Ba3SrSb4O14 (Amm2) | MACE-MPA-0 (machine-learned potential) (remark: doubtful: the cell and its end members may not have kept one structure) | Sr2Sb2O7–Ba2Sb2O7 mixing energy (Cmcm endmembers as reference) 3.721 meV atom⁻¹